Computed values

Compound; Space group; Method; Remark; ⟨d_NN⟩ [Å]
La3FeSn; P4mm; DFT (r2SCAN); doubtful; 2.700